isolated Ga⁰–Te⁰ atom pair, lowest-energy state found, separate α and β spatial orbitals / scalar-relativistic r²SCAN / number of spin-up minus spin-down electrons with the atoms 1.4 Å apart: 1 / number of spin-up minus spin-down electrons with the atoms 1.5 Å apart: 1 / number of spin-up minus spin-down electrons with the atoms 1.6 Å apart: 1 / number of spin-up minus spin-down electrons with the atoms 1.8 Å apart: 1 / number of spin-up minus spin-down electrons with the atoms 2 Å apart: 1 / number of spin-up minus spin-down electrons with the atoms 2.2 Å apart: 1